Computed values

1. zinc-blende ZnS(110) with 1 ML of H2S (one per surface Zn), one-third dissociated into SH and H, band of the Mo-S stretch of S bonded to Mo and Zn (one mode per cell) at the reacting site after the step S-H* + MoO2Cl2 → S-MoO2Cl* + HCl, 1.2 nm² cell: GGA-PBEsol (remark: the product may have lower forms) wave number (harmonic) 459 cm^-1
2. α-cristobalite SiO2(101) surface with 4.9 single silanol groups per nm², C atom (in C2H7Cl2HfN2; bonded to 3 H and N; one of 2 alike) of the adsorbed product of the step O-HfCl3* + Me2NNH2 → O-HfCl2(NHNMe2)* + HCl (earlier: HfCl4 binds at O-H and loses Cl as HCl), coverage 0.61 per nm²: PBEsol ΔSCF on r²SCAN+rVV10 geometries (remark: its lab check passed, but had no case like this; the product may have lower forms) C 1s binding energy (referenced to the vacuum level of the adsorbate-free surface, calibrated to one measured line) 290.87 eV
3. monoclinic ZrO2, Co_Zr, charge +1, spin 2, about C1 symmetry, nucleus: Zr with 7 O at 2.04 to 2.28 Å, 3.15 Å from the atom with the most spin: HSE (remark: a lower, rearranged state exists; the ground state is unsure) ∫(ρ↑ − ρ↓) dV over the atom's Voronoi cell 0.000 electrons, s-projected spin magnetization within the atom's PAW sphere 0.001 electrons, d-projected spin magnetization within the atom's PAW sphere -0.001 electrons
4. CH3CCHCCH surface species on a Ni2Al3(10-11) slab with aluminum termination: rev-vdW-DF2 net adsorbate charge (Bader partitioning of the electron density) -3.47 e, ΔΦ upon adsorption (1 adsorbate per 1.21 nm²) 0.04 eV, highest harmonic vibrational frequency of the adsorbate 2961 cm^-1
5. monoclinic HfO2 (P2_1/c, #14), Mg_Hf-F_O associate, charge 0, spin 1/2, on the O site with 3 Hf at a mean 2.08 Å, about C1 symmetry, nucleus: Hf with 7 O at 2.04 to 2.23 Å, 2.23 Å from the atom with the most spin: HSE (remark: this charge is never the stable one) ∫(ρ↑ − ρ↓) dV over the atom's Voronoi cell -0.012 electrons, atomic p spin population ρp (PAW sphere) -0.001 electrons, d-projected spin magnetization within the atom's PAW sphere -0.012 electrons
6. antiparallel bilayer of MoGe2N4 in AbBcBbA BaAcAaB stacking, sites lettered from the bottom, anions in capitals: DFT-LDA (remark: not checked against measurements) energy of the valence band top measured from the vacuum level above -5.584 eV, CBM energy referenced to the top-surface vacuum level -4.705 eV
7. the gas-phase reaction CH2CHNCCH2 → CH2CNH + C2H2: r²SCAN-D4//PBE0-D3(BJ) (remark: not checked against measurements) ΔHr(T = 298 K) 159.8 kJ mol⁻¹
8. reactant complex of the gas-phase oxidative addition Ru(cod)(CO)2 + CH3OH → RuH(CH3O)(cod)(CO)2, singlet; cod: 1,5-cyclooctadiene: ωB97M-V//ωB97X-D3(BJ) (remark: not checked against measurements) H_rel (298 K, separated reactants as zero) -43.8 kJ mol⁻¹